DD-r²SCAN predicts that phosphorus diffusing interstitially in ZrSiO<sub>4</sub> (I4<sub>1</sub>/amd) (path: the lowest for long-range travel along one line, charge -1) (remark: not checked against measurements) has a migration barrier of 0.92 eV. RPBE predicts that a single silicon atom adsorbed on the Pd/Si-terminated (11-21) face of Pd<sub>2</sub>Si in the Fe<sub>2</sub>P structure (top atoms shifted to the lowest form found in the cut's own cell) (remark: the same calculation in r2SCAN missed its lab check on pure metals' adatoms; the crystal distorts easily, so it may depend on the cell; the path runs obliquely to this direction) has a diffusion barrier E<sub>m</sub> along [11-2] of 0.60 eV, an effective diffusion barrier along [11-2], formation energy plus migration barrier, stoichiometric crystal at 300 °C of 1.34 eV, a barrier height for migration crosswise to [11-2] of 0.60 eV and a Q<sub>⊥</sub> (E<sub>f</sub> + E<sub>m</sub>) for diffusion perpendicular to [11-2], stoichiometric crystal at 300 °C of 1.34 eV. RPBE gives the Lu adatom on Lu-terminated CrB-type LuSi(010) (ideal cut, lowest-energy termination) (remark: the same calculation in r2SCAN missed its lab check on pure metals' adatoms; uses lower magnetic states in which it wasn't relaxed; this ideal face wouldn't be stable in equilibrium) a diffusion barrier E<sub>m</sub> along [001] of 0.48 eV, an effective diffusion barrier along [001], formation energy plus migration barrier, stoichiometric crystal at 300 °C of 2.66 eV, a barrier height for migration crosswise to [001] of 0.92 eV and a Q<sub>⊥</sub> (E<sub>f</sub> + E<sub>m</sub>) for diffusion perpendicular to [001], stoichiometric crystal at 300 °C of 3.10 eV. PBEsol on r²SCAN geometries predicts that vacancy-mediated migration of aluminum in MoP (P-6m2) (on Mo's site, paired with a vacancy of Mo) (remark: not checked against measurements; a structure wasn't relaxed in its final electronic state; a saddle isn't fully relaxed; activation energies built on it missed their lab check) has an E<sub>m</sub> in the (001) plane of 4.03 eV, an upper bound on the migration barrier for three-dimensional diffusion of 5.80 eV and a maximum saddle-point energy of the dopant-moving jumps, with the lowest dopant–vacancy pair as zero of 0.67 eV. r2SCAN meta-GGA predicts that Ag migration by the vacancy mechanism in hcp Ru (P63/mmc) (path: the lowest for long-range travel, on Ru's site, paired with a vacancy of Ru) has a migration barrier of 2.41 eV. r2SCAN meta-GGA gives vacancy-mediated migration of gold in HfN (Fm-3m) (on Hf's site, paired with a vacancy of Hf) (remark: not checked against measurements; activation energies built on it missed their lab check) an E<sub>m</sub> (3D) of 4.24 eV and a maximum saddle-point energy of the dopant-moving jumps, with the lowest dopant–vacancy pair as zero of 4.24 eV. HSE06 hybrid DFT predicts that Li migration by the interstitial mechanism in wurtzite GaN (P63mc) (path: the lowest for long-range travel along one line, charge +1) (remark: not checked against measurements) has a migration barrier of 1.17 eV, an activation volume for migration (positive when the barrier increases with pressure) of 1.5 Å^3, a rate of change of the diffusion barrier with equibiaxial tensile strain in the (001) plane of -91 meV/% and a dE_m/dε (uniaxial stress ∥ [100], tensile ε > 0) of -31 meV/%. DFT (PBEsol) gives the Al atom adsorbed on Al-terminated C15-Al<sub>2</sub>Sc(111) (ideal cut, lowest-energy termination) (remark: the same calculation in r2SCAN missed its lab check on pure metals' adatoms) a migration barrier of 0.92 eV and a sum of formation and migration energies for diffusion, stoichiometric composition at 300 °C of 1.69 eV. RPBE on r²SCAN geometries gives vacancy-mediated migration of silver in Re (P6<sub>3</sub>/mmc) (on Re's site, paired with a vacancy of Re) (remark: not checked against measurements) an E<sub>m</sub> in the (001) plane of 1.71 eV, an upper bound on the migration barrier for three-dimensional diffusion of 1.95 eV, a maximum saddle-point energy of the dopant-moving jumps, with the lowest dopant–vacancy pair as zero of 1.33 eV and a solute–vacancy binding enthalpy at 0 K (positive when the pair is bound) of 0.25 eV. r2SCAN meta-GGA predicts that Be migration by the interstitial mechanism in α-Al2O3 (R-3c) (path: the lowest for long-range travel, charge +2) (remark: not checked against measurements) has a migration barrier of 1.69 eV, an activation volume for migration (positive when the barrier increases with pressure) of 4.2 Å^3, a rate of change of the diffusion barrier with equibiaxial tensile strain in the (001) plane of -274 meV/%, a lower limit over orientations of the slope of hopping barrier versus tensile strain, uniaxial loading along [100] of -123 meV/% and a largest (most positive) strain coefficient of the migration energy among orientations, under uniaxial tension along [100] of -44 meV/%. r2SCAN meta-GGA predicts that sulfur diffusing interstitially in diamond (C) (path: the lowest for long-range travel, charge 0) has a migration barrier of 4.01 eV. r2SCAN meta-GGA predicts that the vacancy left by removing one Ca atom from the Ca/Si-terminated (001) surface of CrB-type CaSi (ideal cut) (remark: this method missed its lab check on pure metals' adatoms; its lowest form is Si vacancy plus Si on Ca's site; a lower path may exist; this ideal face wouldn't be stable in equilibrium; uses lower magnetic states in which it wasn't relaxed) has a barrier height for migration crosswise to [100] of 2.35 eV and an E<sub>TS</sub> − E(lowest metastable state) on the migration path across [100] of 1.71 eV. r2SCAN meta-GGA gives diffusion of the Si self-interstitial along the (110) twin boundary in MnP-type NiSi (remark: not checked against measurements; the defect's lowest form includes an antisite, and might come apart; a path might leave an antisite behind; may depend on the cell's width) a diffusion barrier along [1-10] of 1.20 eV, an excess migration barrier over bulk for the easiest direction of 0.05 eV and a migration barrier in the easiest direction minus the bulk's, plus the segregation energy of -0.58 eV. optB86b-vdW on r²SCAN geometries predicts that Ru migration by the vacancy mechanism in RuTi (Pm-3m) (self-diffusion) (remark: not checked against measurements; an upper bound; activation energies built on it missed their lab check) has an E<sub>m</sub> (3D) of 4.10 eV. DFT (PBEsol) gives diffusion of the Au<sub>Ti</sub>-Vac<sub>Ti</sub> complex in rocksalt TiN (path: the lowest for long-range travel) (remark: not checked against measurements) a migration barrier of 4.11 eV, an activation volume for migration (positive when the barrier increases with pressure) of 4.8 Å^3, a strain derivative of the migration barrier for biaxial strain in the (001) plane (tensile positive), minimum over orientations of -176 meV/%, a rate of change of the diffusion barrier with equibiaxial tensile strain in the (001) plane, highest value over orientations of -126 meV/%, a lower limit over orientations of the slope of hopping barrier versus tensile strain, uniaxial loading along [100] of -73 meV/% and a largest (most positive) strain coefficient of the migration energy among orientations, under uniaxial tension along [100] of -31 meV/%. DFT (PBEsol) predicts that the Si vacancy on Si-terminated fluorite NiSi2(111) (ideal cut, lowest-energy termination) (remark: the same calculation in r2SCAN missed its lab check on pure metals' adatoms; this ideal face wouldn't be stable in equilibrium) has a migration barrier of 1.04 eV.